HSE06 run on Nb-W-Mo compound Nb₂W₃Mo₂ [#166], neutral niobium vacancy defect, 28-site supercell finished: density of states within about 0.4 eV of the Fermi level = 0.455 states/eV per atom
WC run on Mn-Pd-Ag-Au compound Mn₂Pd₃AgAu₅ [#8] finished: density of states within about 0.4 eV of the Fermi level = 0.373 states/eV per atom, spin polarisation near the Fermi level = -24.21 %, largest spin moment on one atom = 4.120 μB
HSE06 run on Y2CoNi3As4 [C222], Cu substituting for Ni (5-fold site), 1 in 9 finished: density of states within about 0.4 eV of the Fermi level = 0.254 states/eV per atom, spin polarisation near the Fermi level = 11.65 %, net spin moment of the cell = 5.044 μB, largest spin moment on one atom = 1.795 μB
OFR2 run on Au-Ag compound Au₃Ag₂ [#83], neutral gold vacancy defect (next to 4 Ag and 8 Au), 30-site supercell finished: density of states within about 0.4 eV of the Fermi level = 0.268 states/eV per atom
r²SCAN run on ordered LaPt₂Ga₁.₅Al₀.₅ [#115], lanthanum-site calcium, on 1 of 8 sublattice sites finished: density of states within about 0.4 eV of the Fermi level = 0.606 states/eV per atom
optB88-vdW run on Ti-Cu-Al compound TiCuAl [#107] finished: density of states within about 0.4 eV of the Fermi level = 0.701 states/eV per atom
MS0 run on Ti-Cu-Al compound Ti₄CuAl [#123] finished: density of states within about 0.4 eV of the Fermi level = 0.827 states/eV per atom
HSE12 run on NiP2 [Pnnm] finished: density of states within about 0.4 eV of the Fermi level = 0.106 states/eV per atom
PBEsol run on Fe-Pt-Ni compound FePt₂Ni [#12] finished: density of states within about 0.4 eV of the Fermi level = 0.962 states/eV per atom, spin polarisation near the Fermi level = -50.59 %, shear modulus (Hill average) = 105.6 GPa, Young's modulus (Hill average) = 276.6 GPa, largest spin moment on one atom = 3.177 μB, Poisson's ratio (Hill average) = 0.309
HSE06 run on iridium palladium germanide (IrPdGe₂) [#31], neutral germanium-on-palladium antisite defect, 32-site supercell finished: density of states within about 0.4 eV of the Fermi level = 0.187 states/eV per atom
r²SCAN run on Mg-Au-Al compound Mg₈AuAl₂ [#71], neutral interstitial hydrogen atom, 44-site supercell finished: density of states within about 0.4 eV of the Fermi level = 0.313 states/eV per atom
HSE06 run on calcium yttrium nickel arsenide (CaYNi₂As₂) [#194], nickel-site manganese, on 1 of 12 sublattice sites finished: density of states within about 0.4 eV of the Fermi level = 0.227 states/eV per atom, spin polarisation near the Fermi level = 7.57 %, net spin moment of the cell = 4.785 μB, largest spin moment on one atom = 4.132 μB
r²SCAN run on Nb₂BGe [#194], neutral germanium-on-boron antisite defect, 32-site supercell (remark: doubtful) finished: density of states within about 0.4 eV of the Fermi level = 0.441 states/eV per atom
PBEsol run on Pd-Ni compound Pd₂Ni [#12], palladium-site silver (12-fold site), on 1 of 24 sublattice sites finished: density of states within about 0.4 eV of the Fermi level = 1.520 states/eV per atom, spin polarisation near the Fermi level = -46.40 %, net spin moment of the cell = 16.05 μB, largest spin moment on one atom = 0.877 μB
PBEsol run on Hf4CuSi [P4/mcc], neutral Hf vacancy, 24-atom cell finished: density of states within about 0.4 eV of the Fermi level = 0.953 states/eV per atom
MS0 run on Au-Ag-In compound AuAg₂In [#139], silver-site lead, on 1 of 18 sublattice sites finished: density of states within about 0.4 eV of the Fermi level = 0.275 states/eV per atom
r²SCAN run on L12 TaCo₃, cobalt-site lithium, on 1 of 24 sublattice sites finished: density of states within about 0.4 eV of the Fermi level = 0.841 states/eV per atom
HSE06 run on Mg-Pd-Ag compound MgPd₆Ag₅ [#12], neutral palladium vacancy defect (next to 6 Ag, 2 Mg and 4 Pd), 36-site supercell finished: density of states within about 0.4 eV of the Fermi level = 0.261 states/eV per atom
PBEsol run on La-Pd-Cd compound LaPdCd [#157], palladium-site gold (next to 3 Cd and 6 La), on 1 of 9 sublattice sites finished: density of states within about 0.4 eV of the Fermi level = 0.705 states/eV per atom
r²SCAN run on barium scandium lead oxide (Ba₂ScPbO₆) [#225], neutral scandium-on-barium antisite defect, 30-site supercell finished: density of states within about 0.4 eV of the Fermi level = 0.704 states/eV per atom
r²SCAN run on Mn-Fe-Co compound Mn₃Fe₄Co [#12], neutral interstitial hydrogen atom, 32-site supercell (remark: doubtful: the cell may not be fully relaxed) finished: density of states within about 0.4 eV of the Fermi level = 0.798 states/eV per atom, spin polarisation near the Fermi level = -43.35 %, net spin moment of the cell = 90.39 μB, largest spin moment on one atom = 3.508 μB
r2SCAN+rVV10 run on cesium potassium nickel fluoride (Cs₂KNiF₆) [#225] finished: density of states within about 0.4 eV of the Fermi level = 0.278 states/eV per atom, spin polarisation near the Fermi level = 99.80 %, largest spin moment on one atom = 0.950 μB
LDA run on Ba-Mg-La compound BaMg₃La₂ [#123], neutral lanthanum vacancy defect, 24-site supercell finished: density of states within about 0.4 eV of the Fermi level = 1.129 states/eV per atom
rev-vdW-DF2 run on ordered In₁.₅Ga₁.₅N₂As [#8] finished: density of states within about 0.4 eV of the Fermi level = 0.086 states/eV per atom